First-principles data

Ba2MgIrO6 (space group Fm-3m, #225)
functional: a learned potential, Reuss's bound at 300 K, on a structure that the potential relaxed and DFT didn't
Reuss bulk modulus at 300 K from a machine-learning interatomic potential: 131.3 GPa

In4Se3 (space group Pnnm, #58)
functional: G0W0 with spin-orbit coupling
calculated energy gap: 0.76 eV
experiment: band gap 0.65 eV (approximate)

MgMn2As2 (space group P-3m1, #164)
functional: Boltzmann equation in r2SCAN
wave-like tunneling fraction of the lattice thermal conductivity at 300 K from the Boltzmann transport equation with r2SCAN: 6.44 %
mean fractional phonon linewidth at T = 300 K from r²SCAN Boltzmann transport calculations: 3.35 %

stannite Cu2ZnSiTe4 (space group I-42m)
functional: an optimally tuned hybrid (PBE-based)
tuned short-range exact-exchange mixing parameter: 30.7 %
Wannier spread Ω of the orbital used for tuning: 3.21 Å²

(211) Tc5Si3 surface (space group I4/mcm, #140)
functional: DFT (r2SCAN)
workfunction: 4.74 eV

Ca3HgO4 (space group Pmmn)
functional: hybrid DFT (HSE06)
calculated energy gap: 1.81 eV

Ba3Cu2O5 (space group Immm, #71)
functional: r2SCAN+U
G-modulus: 47 GPa
Young's modulus E: 121 GPa

HfRh2 (space group Cmmm, #65)
functional: DFT (r2SCAN)
magnetic moment: 0.00 μ_B/atom